r²SCAN+D4 predicts that Sb2Te (Cmcm) has a mean atomic volume of 33.0 Å³/atom.
DFT-r2SCAN predicts that cubic Cu3 O12 Ru4 (Im-3, No. 204) has a ρ_calc of 6.61 g cm⁻³, an E_compound − E_competing phases of -6 meV atom⁻¹, an energy of cohesion of 4.75 eV atom⁻¹ and a DOS(E_F) of 0.25 per eV per atom.
DFT-PBE predicts that Heusler LaAu2In (Fm-3m, No. 225) has a ΔE_f of -0.71 eV atom⁻¹.
DFT-HSE06 gives trigonal La1 Li3 P2 (P-3m1, No. 164) a computed E_g (direct) of 1.46 eV.